DFT results

crystal; symmetry; case; functional; remark; surface energy [J m⁻²]
cubic BaPdSi (barium palladium silicide); P213; (001) face, d_slab = 13.3 Å; MS-B86bl; doubtful: it includes the strain energy of another functional's geometry; 0.86
hexagonal La6AlTe2 (lanthanum aluminum telluride); P-62m; (10-10) face, d_slab = 7.5 Å; PET-MAD-S 1.6 (machine-learned potential); -; 0.62
trigonal Al3InAs2Sb2 (11-20) surface; P3m1; d_slab = 6.4 Å; r²SCAN; -; 0.54
monoclinic KBiO2 (potassium bismuth oxide); C2/c; (100) face, d_slab = 9.6 Å; TPSS; doubtful: it includes the strain energy of another functional's geometry; 0.41
rhombohedral CdPbO3 (cadmium lead oxide); R-3; (10-11) face, d_slab = 9.3 Å; r²SCAN; -; 1.22
orthorhombic U2CrN3 (uranium chromium nitride); Immm; (010) face, d_slab = 7.4 Å; TM; doubtful: it includes the strain energy of another functional's geometry; 2.33
InGa2BAs4; Cm; (010) surface, 7.8 Å film; mBEEF; doubtful: it includes the strain energy of another functional's geometry; 0.43
rhombohedral KGdTe2 (potassium gadolinium telluride); R-3m; (10-10) face, d_slab = 7.7 Å; PBEsol; -; 0.63
orthorhombic intermetallic TaAu5 (010) surface; Amm2; d_slab = 7.0 Å; LDA; doubtful: it includes the strain energy of another functional's geometry; 2.05
rhombohedral intermetallic Ru2Ir2CuAl3 (10-10) surface; R-3m; d_slab = 6.1 Å; HSE06; doubtful: it includes the strain energy of another functional's geometry; 2.82
cubic intermetallic ScIrCoGa (110) surface; F-43m; d_slab = 8.6 Å; PET-OMat-S (machine-learned potential); -; 1.59
tetragonal intermetallic MoRh (110) surface; P4/mmm; d_slab = 7.7 Å; r²SCAN+SOC; -; 3.04
Ga3As2Sb; P31m; (10-10) surface, 6.2 Å film; LDA; doubtful: it includes the strain energy of another functional's geometry; 0.68
orthorhombic intermetallic CoIn2 (010) surface; Fddd; d_slab = 7.0 Å; HSE06; doubtful: it includes the strain energy of another functional's geometry; 0.01
Ca2Pd6Ga; C2/m; (001) surface, 17.6 Å film; r²SCAN+D3(BJ)-ATM; -; 1.22
Ba4N2HBr; R-3m; (11-20) surface, 8.0 Å film; r²SCAN; -; 0.38
monoclinic RbCl2F (010) surface; Cm; d_slab = 11.5 Å; HSE06; -; 0.10
CsCl-type PtSc (110) surface; -; d_slab = 13.8 Å; PBEsol; -; 1.29
orthorhombic intermetallic WIrCo2 (001) surface; Cmcm; d_slab = 8.3 Å; MACE-MPA-0 (machine-learned potential); -; 2.57
rhombohedral intermetallic Li4BaBi2 (10-10) surface; R-3m; d_slab = 5.6 Å; HSE06; doubtful: it includes the strain energy of another functional's geometry; 0.55
monoclinic Tl2CO3 (001) surface; C2/m; d_slab = 12.8 Å; PBEsol; -; 0.11
GdCrO3; Pnma; (001) surface, 10.5 Å film; rigid-ion Morse (force field); not the ground state; 1.93
Y3CoAl3Sn2; P-62m; (10-10) surface, 18.6 Å film; PBEsol; -; 1.14
monoclinic Ba4Ag2O (barium silver oxide); P21/m; (100) face, d_slab = 14.6 Å; r²SCAN; -; 0.52